DFT results

bare rutile TiO2(110), F atom (bonded to 2 Ti of the surface) of reacted MoF6 (split into F4MoO (with O from the slab, on O and Ti) and 2 × F (on Ti)), coverage 0.87 per nm² by r2SCAN+rVV10 (remark: other products may be lower) → r(F_ads–Ti_surf) 1.98 angstrom, vertical distance above the highest heavy atom of the adsorbate-free surface -0.1 angstrom